Simulation summary

transition-state theory on optB88-vdW//r2SCAN+rVV10 gives the reaction [C4H10O2Si]H* + MoCl5 → [C4H10O2Si]MoCl4* + HCl at a full inhibitor layer of butyltrihydroxysilane (bound by Si(nBu)(OH)3 + H* → SiC4H11O2* + H2O; 2.8 per nm²), less one molecule per cell, on amorphous SiO2 with 4.1 OH per nm² (1.45 nm² cell, gas at 10 Pa) (remark: not checked against measurements; an unconfirmed saddle; one patch of a glass that a learned potential made; the slab has a lower form; with estimated vibrations) an Arrhenius activation energy referenced to the adsorbed state at 400 °C of 1.12 eV, a log10 k_fwd (k_fwd in s⁻¹, adsorbed reactant) at 400 °C of 6.2 and a log10 of the probability of reaction per gas-surface collision at 400 °C of -1.2.

transition-state theory on optB88-vdW//r2SCAN+rVV10 predicts that the reaction RuCp2 → C10H9Ru* + H* (by C-H scission; RuCp2 = bis(cyclopentadienyl)ruthenium) at a full inhibitor layer of pyridine (bound by pyridine → pyridine*; 2.5 per nm²), less one molecule per cell, on bare Ru(0001) surface (10 Pa gas pressure, 1.57 nm² cell) (remark: not checked against measurements; from a constrained structure, not a true saddle; with estimated vibrations) has an Arrhenius activation energy referenced to the adsorbed state at 250 °C of 0.18 eV, a log10 k_fwd (k_fwd in s⁻¹, adsorbed reactant) at 250 °C of 11.3, a base-10 logarithm of the reverse rate coefficient in s⁻¹ at 250 °C of 7.7 and a log10 of the probability of reaction per gas-surface collision at 250 °C of 0.0.